Calculated properties

gas-phase reaction HfCl3(NiPr2) → HfHCl3 + iPrN=CMe2 by ωB97M-V//PBE0-D3(BJ) (remark: not checked against measurements; the saddle lies below the separated products) -> ΔH‡_298K for a single step 163.5 kJ mol⁻¹, one-step free-energy barrier, ΔG‡, at T = 298 K and p = 1 bar 165 kJ mol⁻¹, one-step free-energy barrier, ΔG‡, at T = 500 K and p = 1 bar 164 kJ mol⁻¹, one-step free-energy barrier, ΔG‡, at T = 700 K and p = 1 bar 164 kJ mol⁻¹
amorphous TiO2 with 4.1 OH/nm², tetrakis(dimethylamido)hafnium adsorbed on a full inhibitor layer of bis(dimethylamino)dimethylsilane (bound by SiMe2(NMe2)2 + H* → SiC4H12N* + C2H7N; 2.0 per nm²), less one molecule per cell,, 1.46 nm² supercell by transition-state theory on rev-vdW-DF2//r²SCAN+rVV10 (remark: not checked against measurements; one patch of a glass that a learned potential made; with estimated vibrations) -> E_a(molecular desorption, 250 °C) in the Arrhenius rate law 1.51 eV, common logarithm of k_des in s⁻¹ for the molecularly adsorbed species leaving intact at 150 °C 4.9, common logarithm of k_des in s⁻¹ for the molecularly adsorbed species leaving intact at 250 °C 8.4, common logarithm of k_des in s⁻¹ for the molecularly adsorbed species leaving intact at 350 °C 10.7
amorphous In-Zn mixed oxide with a molar In-to-Zn ratio of 1:1, In atom (bonded to 6 O at 2.08 to 2.50 Å), defect-free, melt-quenched sample 2 by r2SCAN meta-GGA (remark: such values missed their lab check, which had only other elements; a learned potential made the glass) -> ¹¹⁵In quadrupolar coupling constant C_Q -250 MHz, electric field gradient asymmetry parameter 0.85
reaction of adsorbed SiI with adsorbed H to form adsorbed HI and adsorbed Si on Ni-terminated δ-Ni2Si(100) (unit cell with b < a < c) by harmonic transition-state theory on rev-vdW-DF2 (remark: this method missed its lab check on barriers; the surface itself rearranges; a lower path, on which other bonds change too, may exist) -> log10 of the reverse rate constant in s⁻¹ at 300 °C, per site at unit coverages 9.8
underdense amorphous InGaZnO4 of density 5.53 g/cm³, Ga atom (with a share of the trapped electrons; neighbours O at 1.88, 1.92 and 1.95 Å; nearest metal Zn at 2.44 Å; 4.25 Å from the defect) at an O vacancy holding one H (charge -1; as H on metal; the missing O was bonded to 2 In and 1 Zn; nearest metals In at 2.0 Å, In at 2.1 Å, Zn at 2.7 Å, Zn at 3.5 Å and In at 3.6 Å) by HSE06 on r²SCAN geometries (remark: such values missed their lab check; a learned potential made the glass; it may ionize in a larger cell; metals trap two of the electrons, and in HSE06 such forms are almost never as stable as charge +1) -> ⁷¹Ga C_Q -27.3 MHz, electric field gradient asymmetry parameter 0.63
the gas-phase dissociative ionization e⁻ + Hthd → (CH3)3CCCHC(O)C(CH3)3 + OH⁺ + 2 e⁻, parent molecule: 2,2,6,6-tetramethyl-3,5-heptanedione (enol) by PBE0-D3(BJ)//ωB97X-D3(BJ) -> thermochemical threshold E_th(0 K) 18.06 eV
NH3-induced splitting of the Si–N bond in a water-solvated silicon nitride cluster (Si(NH2)3-NHSiH3), associative pathway, 3 additional explicit waters, etchant concentration 1 mol/L by ωB97M-V/SMD//B3LYP-D4 (remark: this method missed its lab check; in ωB97M-V/SMD it lies below a neighboring minimum, so is no barrier from that side) -> Gibbs free energy change from the isolated reactants to the second transition state (hydrogen transfer) at 25 °C 91.6 kJ mol⁻¹
interstitial Ru solute atom in hydrogen-containing amorphous silicon nitride (SiN:H, 20% H), charge +4, Fermi level at the gap centre, ⟨lowest-energy site⟩ averaged over the simulation cells by r²SCAN+rVV10 on r²SCAN geometries (remark: not checked against measurements; the glass is a bond-switching model; charge or spin leaves the guest in some cells; an electronic state is unsure) -> dissolution energy relative to bulk Ru 9.64 eV, insertion energy relative to an isolated Ru atom 2.97 eV
a-InGaZnO (In:Ga:Zn = 3:2:1), O atom (bonded to 3 In and 1 Ga; to 2 In and 1 Ga without the defect; 3.58 Å from the defect) at interstitial H (charge -1; as H on metal; nearest metals Ga at 1.8 Å, In at 2.0 Å, Zn at 2.4 Å, In at 2.5 Å and Ga at 2.8 Å) by r2SCAN meta-GGA (remark: such values missed their lab check; a learned potential made the glass; usually not the lowest form at this charge; includes a lasting rearrangement of the glass) -> ¹⁷O C_Q 3.59 MHz, electric field gradient asymmetry parameter 0.28
interstitial hydrogen in amorphous indium gallium zinc oxide (In:Ga:Zn = 10:1:1), averaged across samples by HSE06 (relaxed in HSE06) (remark: a learned potential made the glass; not checked against measurements; the RPA puts such levels lower in energy) -> position of the (+1/-1) defect level below the bottom of the conduction band (energetically most favourable site for each charge, hydride centres only at -1) -1.23 eV
gas-phase reaction Al(acac)(CH3)2 → Al(CH3C(O)CHC(CH2)O)(CH3) + CH4, acac: acetylacetonate by ωB97M(2)//PBE0-D3(BJ) (remark: the same calculation in ωB97M-V missed its lab check on main-group barriers) -> activation enthalpy ΔH‡ at 298 K, one step 227.2 kJ mol⁻¹
(100) surface of fcc rhodium roughened by randomly placing 0.5 ML of rhodium atoms on lattice sites, mean over 2 configurations, 116 Å² surface unit cell by r2SCAN meta-GGA (remark: not checked against measurements) -> k∥-conserving fraction of electron reflection 0.30, R_inter (fraction of electrons reflected into another band) 0.47
amorphous SiO2 with 4.1 OH/nm², methoxytrimethylsilane adsorbed, 1.45 nm² periodic slab, gas held at 10 Pa by transition-state theory on optB88-vdW//r²SCAN+rVV10 (remark: not checked against measurements; one patch of a glass that a learned potential made; the slab has a lower form) -> lg θ_eq for molecular adsorption at 250 °C, with no reactions considered -2.8
Sc2RuIn [P4/mmm] by PBEsol + Boltzmann transport with electron-phonon scattering (remark: the same calculation in r2SCAN missed its lab check on Hall coefficients for a constant mean free path) -> ordinary Hall coefficient for B ∥ a and ω_cτ ≪ 1 at 295 K (R_H < 0 for electrons) 2.91 ×10⁻¹⁰ m³/C, initial slope dρ_H/dB of the ordinary Hall resistivity at 295 K for B ∥ c (negative if electron-like) 7.83 ×10⁻¹⁰ m³/C, low-field ordinary Hall constant at 295 K, averaged over field directions (positive if hole-like) 4.55 ×10⁻¹⁰ m³/C, 295 K Hall mobility calculated from directional means (phonon scattering only) 33 cm2/V·s
wurtzite GaN [P63mc], interstitial Ti, charge +1, spin 3/2, about C3v symmetry, nucleus: Ga with 4 N at 1.94 to 1.95 Å, 5.63 Å from the atom with the most spin, mean of 3 alike by r²SCAN on HSE06 geometries (remark: the ground state is unsure) -> C_Q(⁶⁹Ga) 2.37 MHz, net unpaired spin inside the atomic Voronoi polyhedron 0.002 electrons
gas-phase reaction MoF6 + SiH(NH2)3 → MoHF5 + SiF(NH2)3, second reactant: a molecular model of a hydride on nitride; surface modeled: silicon nitride by PW6B95-D3(BJ)//ωB97X-D3(BJ) (remark: not checked against measurements) -> molar reaction enthalpy Δ_rH at T = 298 K -52.6 kJ mol⁻¹